Computed values

| crystal | functional | d_max(Al-Cl) within the adsorbate [Å] |
|---|---|---|
| Al(N(CH3)2)Cl2 adsorbed on Al-terminated Al3Ta(110) | rev-vdW-DF2 | 2.36 |